First-principles data

rutile TiO2 (space group #136), F_O–Al_Ti center, charge -1, spin 1/2, about C1 symmetry, nucleus: Ti with 6 O at 1.88 to 2.06 Å, 2.89 Å from the atom with the most spin by HSE06 (remark: not checked against measurements) -> ⁴⁷Ti QCC 15.9 MHz, quadrupolar asymmetry parameter ηQ 0.22